First-principles data

compound & symmetry & case & method & result \\
\hline
AgAl$_3$As$_2$Te$_2$ (114) & No. 115 & outermost layer AlAsTe, subsurface AgAl & r2SCAN+rVV10 & As surface-atom displacement along the outward normal, referenced to the slab center 0.07 Å; Te surface-atom displacement along the outward normal, referenced to the slab center 0.54 Å; Al surface-atom displacement along the outward normal, referenced to the slab center -0.61 Å \\
Ba$_2$Mg$_{17}$ (10-11) & No. 166 & outermost layer a half layer of Mg, subsurface BaMg$_2$ & r²SCAN & Mg surface-atom displacement along the outward normal, referenced to the slab center -0.19 Å \\
SrAgTeF & P4/nmm & (102) surface, ending in AgF over Te & r²SCAN & Ag surface-atom displacement along the outward normal, referenced to the slab center -0.56 Å; F surface-atom displacement along the outward normal, referenced to the slab center -0.17 Å \\
Ti$_3$Rh$_2$Pt (131) & No. 65 & outermost layer Ti$_3$Rh$_2$Pt, subsurface Ti$_3$Rh$_2$Pt & r²SCAN & Ti surface-atom displacement along the outward normal, referenced to the slab center 0.04 Å; Rh surface-atom displacement along the outward normal, referenced to the slab center -0.22 Å; Pt surface-atom displacement along the outward normal, referenced to the slab center -0.15 Å \\
BaPtAsO$_6$ (0001) & No. 149 & outermost layer a half layer of Ba, subsurface 3 O & r²SCAN & Ba surface-atom displacement along the outward normal, referenced to the slab center -0.44 Å \\
cubic antiperovskite Mn3AgN(111) slab & - & terminated by a half layer of N over Mn3Ag & r²SCAN & N surface-atom displacement along the outward normal, referenced to the slab center -0.28 Å \\
dehydroxylated pyrophyllite (Al$_2$Si$_4$O$_{11}$) & No. 2 & (001)-oriented surface, outermost layer 2 O, subsurface O & r2SCAN+rVV10 & O surface-atom displacement along the outward normal, referenced to the slab center 0.01 Å \\
VS & P63/mmc & (10-12) surface, ending in S over 2 V & r²SCAN & S surface-atom displacement along the outward normal, referenced to the slab center 0.00 Å \\
half-Heusler HfRhSb (110) & - & outermost layer HfRhSb, subsurface HfRhSb & r²SCAN & Hf surface-atom displacement along the outward normal, referenced to the slab center -0.14 Å; Rh surface-atom displacement along the outward normal, referenced to the slab center -0.15 Å; Sb surface-atom displacement along the outward normal, referenced to the slab center 0.19 Å \\
CrRu$_6$Al$_5$ (100) & No. 65 & outermost layer CrRu$_6$Al$_5$, subsurface CrRu$_6$Al$_5$ & r²SCAN & Cr surface-atom displacement along the outward normal, referenced to the slab center -0.18 Å; Ru surface-atom displacement along the outward normal, referenced to the slab center -0.03 Å \\
NbCrSi (10-10) & No. 189 & outermost layer Nb, subsurface Si & r²SCAN & Nb surface-atom displacement along the outward normal, referenced to the slab center -0.23 Å \\
Cs$_2$ZnBr$_4$ (010) & No. 62 & outermost layer Br, subsurface Cs$_2$ZnBr$_2$ & r2SCAN+rVV10 & Br surface-atom displacement along the outward normal, referenced to the slab center -0.11 Å \\
ordered ScSe$_{0.2}$S$_{0.8}$ (001) & No. 71 & outermost layer a half layer of ScSe, subsurface S & r²SCAN & Sc surface-atom displacement along the outward normal, referenced to the slab center -0.40 Å; Se surface-atom displacement along the outward normal, referenced to the slab center 0.19 Å \\
GdP$_5$ (10-1) & No. 11 & outermost layer P, subsurface GdP$_2$ & r²SCAN & P surface-atom displacement along the outward normal, referenced to the slab center 0.24 Å \\
Ba$_2$Cu(PO$_4$)$_2$ (100) & No. 12 & outermost layer a half layer of Cu, subsurface O & r²SCAN & Cu surface-atom displacement along the outward normal, referenced to the slab center -0.81 Å \\
ScPd$_2$In$_4$ (101) & No. 123 & outermost layer a half layer of Sc, subsurface In & r²SCAN & Sc surface-atom displacement along the outward normal, referenced to the slab center -0.41 Å \\
YGa (010) & No. 63 & outermost layer Y, subsurface Ga & r²SCAN & Y surface-atom displacement along the outward normal, referenced to the slab center -0.11 Å \\
BaCF (001) & No. 12 & outermost layer F, subsurface Ba & r²SCAN & F surface-atom displacement along the outward normal, referenced to the slab center -0.11 Å \\
primitive tetragonal YRh$_4$B$_4$ (100) & - & outermost layer a half layer of Rh, subsurface B & r²SCAN & Rh surface-atom displacement along the outward normal, referenced to the slab center -0.06 Å \\
NdRu2P2 & I4/mmm, no. 139 & (001) facet, a half layer of Nd termination above P & r²SCAN & Nd surface-atom displacement along the outward normal, referenced to the slab center -0.40 Å \\
CsP7 & Pbcm & (100) surface, ending in P over 2 P & r2SCAN+rVV10 & P surface-atom displacement along the outward normal, referenced to the slab center 0.02 Å \\
Zr3Ge & P42/n & (001) surface, ending in Zr (out of ZrGe) over Ge (out of ZrGe), Zr, Zr, Zr, Zr, ZrGe, ZrGe and Zr & r²SCAN & Zr surface-atom displacement along the outward normal, referenced to the slab center -0.28 Å \\
ScTi4N5 & Immm & (001) surface, ending in half a plane of ScN over TiN & r²SCAN & Sc surface-atom displacement along the outward normal, referenced to the slab center -0.13 Å; N surface-atom displacement along the outward normal, referenced to the slab center -0.17 Å \\
Ce$_3$TiSb$_5$ (10-10) & No. 193 & outermost layer Ce, subsurface Sb & r2SCAN+rVV10 & Ce surface-atom displacement along the outward normal, referenced to the slab center -0.26 Å \\
TiSn$_2$O$_4$ (100) & No. 135 & outermost layer Sn (out of SnO$_2$), subsurface 2 O (out of SnO$_2$) and Sn & r²SCAN & Sn surface-atom displacement along the outward normal, referenced to the slab center -0.20 Å \\
SnB$_2$S$_4$ (010) & No. 14 & outermost layer S, subsurface B & r²SCAN & S surface-atom displacement along the outward normal, referenced to the slab center -0.18 Å \\
Sr$_{10}$(PO$_4$)$_6$S (01-11) & No. 147 & outermost layer O, subsurface Sr and O & r²SCAN & O surface-atom displacement along the outward normal, referenced to the slab center -0.07 Å \\
Sr$_5$Pd$_2$In (101) & No. 140 & outermost layer a half layer of Sr, subsurface Sr and Pd & r²SCAN & Sr surface-atom displacement along the outward normal, referenced to the slab center 0.11 Å \\
inverse trirutile Cr2WO6 & P42/mnm & (001) surface, ending in CrO2 over WO2 & r2SCAN+U & O surface-atom displacement along the outward normal, referenced to the slab center -0.04 Å; Cr surface-atom displacement along the outward normal, referenced to the slab center -0.20 Å \\
Cs$_2$PSe$_5$ (001) & No. 2 & outermost layer Se, subsurface Cs & r2SCAN+rVV10 & Se surface-atom displacement along the outward normal, referenced to the slab center -0.07 Å \\
AlAsO$_4$ (100) & No. 82 & outermost layer O, subsurface O and AlAs & r²SCAN & O surface-atom displacement along the outward normal, referenced to the slab center -0.13 Å \\
Ti$_6$AuGa (111) & No. 200 & outermost layer a half layer of Au, subsurface 3 Ti & r²SCAN & Au surface-atom displacement along the outward normal, referenced to the slab center -0.20 Å \\